Simulation summary

[DFT-PBEsol] BaSrTl₂I₆ [R3]: average volume per atom = 47.5 Å^3/atom
[DFT-PBEsol] MoTlF₆ [R3̄]: average volume per atom = 22.4 Å^3/atom
[DFT-PBEsol] Co₄Ag₃ [R3̄m]: N(E) within ~0.2 eV of E_F = 0.631 states/eV per atom, spin polarisation in the vicinity of the Fermi level = -52.75 %, maximum site-projected spin moment = 1.747 μ_B
[DFT-HSE06] Au₂Mo₂O₇ [P1̄]: formation energy per atom = -1.27 eV per atom
[r²SCAN+D3(BJ)] C₁₀H₆S₂ [P1̄] (remark: without LO-TO splitting): highest optical phonon frequency at Γ = 3247 1/cm
[TASK] SrPbBi₄O₈ [Cm], using the BaSrBi₄O₈ cell parameters: calculated lowest direct bandgap = 3.526 eV
[AM05] Mg3PN3 [P63/mmc], at 6 GPa: average volume per atom = 12.6 Å^3/atom
[PBEsol+DMFT] VCu₈ [I4/mmm] (remark: not the ground state): largest lasting magnetic moment of any d shell in the paramagnetic regime = 2.639 μ_B, highest instantaneous on-site magnetic moment of the d electrons = 3.019 μ_B